First-principles data

## hydroxylated α-cristobalite SiO2(101) (4.9 OH/nm², single silanols), etch step (*O)3SiF + HF(g) + H2O(g) → (*O)2SiF2 + *OH + H2O(g) (HF breaking the Si-O back bond, with H2O as the proton's relay; biaxially strained by -4%), 1.50 nm² surface cell
HSE06-D3(BJ)//r2SCAN+rVV10 with a ωB97M-V cluster correction results
remark: not checked against measurements
co-adsorption energy of both molecules before reaction (negative if bound): -1.15 eV
reaction energy (from the separated reactants to the separated products): 0.25 eV
reaction energy (from the separated reactants to the adsorbed products, before desorption): -0.10 eV

## (0001) face of beta-Si3N4 carrying 6.0 NH2 and 6.0 NH groups per square nanometer, etch step (*N)2(*NH)SiF + HF(g) + H2O(g) → (*N)2SiF2···*NH2 + H2O(g) (HF adding across the Si-N back bond (to *NH), with H2O as the proton's relay; biaxially strained by +4%), 1.62 nm² surface cell
RPBE//r2SCAN+rVV10 results
remark: not checked against measurements
co-adsorption energy of both molecules before reaction (negative if bound): -0.66 eV